Crystal & System & Method & Remark & Result \\
\hline
ZnEt2 adsorbed on fluorinated anatase TiO2(001), with 4.7 terminal F per nm² & coverage 0.78 per nm², intact & RPBE-D3//r2SCAN+rVV10 & not checked against measurements; the real surface's reconstruction is left out & electronic adsorption energy ΔE$_{ads}$, exothermic negative -0.33 eV \\
MoOCl$_4$ at Si-terminated MoSi$_2$(112) (tetragonal polymorph) precovered by 6.5 CH$_3$ per nm² & 1.24 nm² cell & r2SCAN+rVV10//rev-vdW-DF2 & the same calculation in rev-vdW-DF2 missed its lab check on clean surfaces; the surface itself rearranges; the layer rearranges into a higher form than its reference, and a lower one may exist; an adsorbed state may be short-lived; the layer has a lower arrangement that the search missed; may include a further rebuilding of the surface & adsorbate binding energy (negative = attractive) -1.80 eV \\
O2 adsorbed on Ir(111) precovered with 7.8 CO per nm² & 1.03 nm² cell & RPBE//rev-vdW-DF2 & the same calculation in rev-vdW-DF2 missed its lab check on clean surfaces & adsorbate binding energy (negative = attractive) -0.27 eV; change in adsorption energy relative to the clean surface (positive = weaker binding) 0.60 eV \\
C2H2 adsorbed on bare monoclinic HfO2(-111) & coverage 0.76 per nm², intact & HSE06-D3//r2SCAN+rVV10 & - & electronic adsorption energy ΔE$_{ads}$, exothermic negative -1.36 eV \\
TiCl$_4$* on Si-terminated C54-TiSi$_2$(111) precovered by I* at 5.9 nm⁻² & 1.36 nm² cell & rev-vdW-DF2 & this method missed its lab check on clean surfaces; the layer has a lower arrangement that the search missed & adsorbate binding energy (negative = attractive) -0.45 eV \\
CH$_3$CH(CH$_3$)NH$_2$ on the mixed cobalt/silicon-terminated CoSi$_2$ (110) surface & - & r2SCAN+rVV10//rev-vdW-DF2 & the same calculation in rev-vdW-DF2 missed its lab check & adsorbate binding energy (negative = attractive) -1.41 eV; formation energy referenced to gas-phase CH$_4$, NH$_3$ and H$_2$ 0.93 eV \\
SiH$_2$Cl$_2$ adsorbed on Si-terminated RhSi(011) (MnP type, axes b < a < c) carrying 12.6 preadsorbed Si per nm² & 1.58 nm² cell & rev-vdW-DF2 & this method missed its lab check on clean surfaces; the search may have missed a lower arrangement of the layer & adsorbate binding energy (negative = attractive) -0.42 eV \\
CF$_2$ on OH/H-terminated GaAs(110), one OH per top Ga and one H per top As & coverage 0.74 per nm², intact & RPBE-D3//r2SCAN+rVV10 & not checked against measurements; the surface is metastable, as it has a lower form; at best metastable, as a reacted form is lower in r2SCAN+rVV10; a bond of the surface opens & electronic adsorption energy ΔE$_{ads}$, exothermic negative -0.76 eV \\
CH$_3$OH* on hfac-precovered Rh(211) (1.7 hfac/nm²) & 1.78 nm² cell, hfac: hexafluoroacetylacetonate & r2SCAN+rVV10//rev-vdW-DF2 & the same calculation in rev-vdW-DF2 missed its lab check on clean surfaces; the layer has a lower arrangement that the search missed; the search may have missed a lower arrangement of the layer; the slab's lower magnetic state isn't used & adsorbate binding energy (negative = attractive) -1.39 eV \\
OH adsorbed on β-Si3N4(0001) with 6.0 Si-H and 6.0 NH per nm² & coverage 0.67 per nm², intact & rev-vdW-DF2//r2SCAN+rVV10 & not checked against measurements; at best metastable, as a reacted form is lower in r2SCAN+rVV10; a bond of the surface opens & electronic adsorption energy ΔE$_{ads}$, exothermic negative -1.46 eV \\
Ru/Si-terminated CsCl-type RuSi(110) precovered with 14.4 Si per nm², with Si$_2$H$_6$ adsorbed & 0.97 nm² cell & optB88-vdW//rev-vdW-DF2 & the same calculation in rev-vdW-DF2 missed its lab check on clean surfaces & adsorbate binding energy (negative = attractive) -0.46 eV \\
CH$_3$OH adsorbed on Al/Cu-terminated θ-CuAl$_2$(101) & - & RPBE//rev-vdW-DF2 & the same calculation in rev-vdW-DF2 missed its lab check & adsorbate binding energy (negative = attractive) -0.25 eV; formation energy referenced to gas-phase CH$_4$, H$_2$O and H$_2$ 1.04 eV \\
N$_2$H$_4$ adsorbed on a (110) molybdenum surface already carrying 2.3 ethylcyclopentadienyl ligands per square nanometer & 1.75 nm² cell & rev-vdW-DF2 & this method missed its lab check on clean surfaces & adsorbate binding energy (negative = attractive) -0.98 eV \\
CH$_3$F on the mixed hafnium/nitrogen-terminated HfN (100) surface & - & optB88-vdW//rev-vdW-DF2 & the same calculation in rev-vdW-DF2 missed its lab check & adsorbate binding energy (negative = attractive) -0.54 eV; formation energy referenced to gas-phase CH$_4$, HF and H$_2$ 0.53 eV \\
WF6 adsorbed on α-quartz SiO2(10-10) with 7.6 vicinal silanols per nm² & coverage 0.76 per nm², intact & rev-vdW-DF2//r2SCAN+rVV10 & the same calculation in r2SCAN+rVV10 missed its lab check & electronic adsorption energy ΔE$_{ads}$, exothermic negative -0.24 eV \\
AsH$_3$ on defective single-layer MoS$_2$ (unsupported), with 1 in 16 S sites of the top S layer vacant & coverage 0.72 per nm², intact & r2SCAN+rVV10 & not checked against measurements & electronic adsorption energy ΔE$_{ads}$, exothermic negative -0.24 eV \\
EtOH/Au(111) (clean surface) & coverage 0.86 per nm², intact & r2SCAN+rVV10 & this method missed its lab check; the real surface's reconstruction is left out & electronic adsorption energy ΔE$_{ads}$, exothermic negative -0.58 eV \\
SiCl$_4$ on PF$_3$-covered, Si-terminated NiSi$_2$(111) (PF$_3$ coverage 1.7 nm⁻²) & 1.15 nm² cell & RPBE//rev-vdW-DF2 & the same calculation in rev-vdW-DF2 missed its lab check on clean surfaces & adsorbate binding energy (negative = attractive) 0.22 eV; change in adsorption energy relative to the clean surface (positive = weaker binding) -0.01 eV \\
CoCp2 adsorbed on fluorinated β-Ga2O3(010), with 2.9 terminal F and 8.7 bridging F per nm² & coverage 0.73 per nm², intact & rev-vdW-DF2//r2SCAN+rVV10 & not checked against measurements; the surface is metastable, as it has a lower form; a bond of the surface opens & electronic adsorption energy ΔE$_{ads}$, exothermic negative -1.85 eV \\
SiH2(NEt2)2 adsorbed on amorphous Al2O3 with 7.2 F per nm² & coverage 0.45 per nm², intact & rev-vdW-DF2//r2SCAN+rVV10 & not checked against measurements; one small patch, and a learned potential made the glass; the surface is metastable, as it has a lower form & electronic adsorption energy ΔE$_{ads}$, exothermic negative -1.73 eV \\
InMe3 adsorbed on diamond(111), with one H on each top C atom & coverage 1.14 per nm², intact & RPBE-D3//r2SCAN+rVV10 & not checked against measurements & electronic adsorption energy ΔE$_{ads}$, exothermic negative -0.48 eV \\
AlI$_3$ adsorbed on (110)-oriented, Al/Ir-terminated IrAl after prior adsorption of 4.9 I atoms per nm² & 1.02 nm² cell & r2SCAN+rVV10//rev-vdW-DF2 & the same calculation in rev-vdW-DF2 missed its lab check on clean surfaces & adsorbate binding energy (negative = attractive) -0.88 eV \\
SiH2Cl2 adsorbed on Pt(111), with a quarter layer of O in fcc hollows (2×2) & coverage 0.94 per nm², intact & vdW-DF2 & not checked against measurements; at best metastable, as a reacted form is lower in r2SCAN+rVV10 & electronic adsorption energy ΔE$_{ads}$, exothermic negative -0.42 eV \\
Al(C$_2$H$_5$)$_3$ on N(CH$_3$)$_2$-covered, Al-terminated Al$_3$Ta(110) (N(CH$_3$)$_2$ coverage 2.9 nm⁻²) & 1.4 nm² cell & RPBE//rev-vdW-DF2 & the same calculation in rev-vdW-DF2 missed its lab check on clean surfaces; it may split as it lands & adsorbate binding energy (negative = attractive) 0.29 eV \\